{"compound": "O at the Σ9 (221)[11̄0] symmetric tilt grain boundary in fcc Ir", "system": "dopant on Ir site, 4.51 dopant atoms/nm²", "method": "r2SCAN", "shortest O-Ir distance [Å]": 2.01, "Bader charge of the O solute [e]": -0.83, "expansion normal to the boundary, relative to the clean one [Å]": 0.00}